DFT-r2SCAN gives interstitial Ga in C in Fd-3m (in the lowest form on its migration path) (remark: a rival form or path lies close; this method missed its lab check) a minimum principal component of the elastic dipole tensor, charge state +1, Fermi level at the valence band maximum (positive for expansion) of 35.6 eV, an intermediate principal value of the elastic dipole tensor (positive = expansive) for charge state +1, Fermi level at the VBM of 52.8 eV and a highest principal component of the elastic dipole tensor, P_max (charge state +1, Fermi level at the valence band maximum, positive for expansion of the host) of 84.5 eV.